DFT results

an adlayer of chd on Ir(100), 1.86 nm² cell, chd: 1,3-cyclohexadiene by RPBE//rev-vdW-DF2 (remark: not checked against measurements; a forced packing, past saturation) => mean energy of adsorption per adsorbed species at 3.2 nm⁻² (more negative = stronger binding, zero = unbound) -0.45 eV, mean energy of adsorption per adsorbed species at 4.3 nm⁻² (more negative = stronger binding, zero = unbound) 0.48 eV
adlayer of tmeda on Al-terminated NiAl(100), 1.49 nm² cell, tmeda: tetramethylethylenediamine by RPBE//rev-vdW-DF2 (remark: not checked against measurements; at best metastable in rev-vdW-DF2; a forced packing, past saturation) => mean energy of adsorption per adsorbed species at 3.3 nm⁻² (more negative = stronger binding, zero = unbound) 0.83 eV
an adlayer of CO on Al/Cu-terminated η2-CuAl(001) (axes b < c < a), 1.23 nm² cell by optB88-vdW//rev-vdW-DF2 (remark: not checked against measurements; the surface itself rearranges; a forced packing, past saturation) => mean energy of adsorption per adsorbed species at 13.0 nm⁻² (more negative = stronger binding, zero = unbound) -0.54 eV